Q: What does r2SCAN give for CaPt4Ga2 (P42/mnm)?
A: The density of states at the Fermi level with spin-orbit coupling is 0.39 per eV per atom.

Task: estimate the r2SCAN result for trigonal Zr10GeBi6 (P-31m).
Answer: 6s orbital population per Bi atom (occupied states) 1.6, barycentre of the filled part of the Bi 6s band referenced to the Fermi energy -12.02 eV, 6p orbital population per Bi atom (occupied states) 3.5 and barycentre of the filled part of the Bi 6p band referenced to the Fermi energy -3.82 eV

Task: estimate the r2SCAN result for monoclinic Ti4Nb2C3As3 (C2/c).
Answer: cell volume per atom 13.6 A^3/atom

Q: What does r2SCAN shifted to the HSE06 gap give for monoclinic NaSm3Ti2Sb2O14 (C2/m) (remark: 4f levels left out)?
A: The photon energy at which the direct absorption coefficient reaches 1 μm⁻¹ is 4.48 eV, the theoretical absorption threshold measured from the band-gap energy is 0.43 eV, the photon energy at which the direct absorption coefficient reaches 10 μm⁻¹ is 4.95 eV, the α_dir(589 nm) is 0.00 per μm and the photovoltaic efficiency limit of a 0.5 μm film from direct optical transitions is 0.0 %.